bixbyite indium oxide [Ia-3, no. 206], Fe incorporated on the In sublattice, charge 0, spin 5/2, on the In site with 6 O at a mean 2.19 Å, about C2 symmetry, nucleus: In with 6 O at 2.17 to 2.21 Å, 3.8 Å from the atom with the most spin, mean of 2 alike by r²SCAN on HSE06 geometries → quadrupolar coupling constant CQ of ¹¹⁵In 140 MHz, atomic spin population (Voronoi partitioning) 0.003 electrons
InGaZnO4 (IGZO) [P2/m, no. 10], Si incorporated on the Ga sublattice paired with a Ga monovacancy, Ga and Zn ordered in rows, charge -1, spin 1/2, about C1 symmetry, nucleus: In with 6 O at 2.09 to 2.29 Å, 4.83 Å from the atom with the most spin by HSE06 (remark: this charge is never the stable one) → quadrupolar coupling constant CQ of ¹¹⁵In 221 MHz, ηQ 0.62, atomic spin population (Voronoi partitioning) 0.000 electrons